Computed values

When Se_C in 4H-silicon carbide (4H, hexagonal C site, charge state +2) is calculated with GGA-PBEsol, the on-site force constant of Se (softest direction) is 20.4 eV/Å², the on-site force constant of Se (intermediate direction) is 20.6 eV/Å² and the on-site force constant of Se (stiffest direction) is 20.6 eV/Å².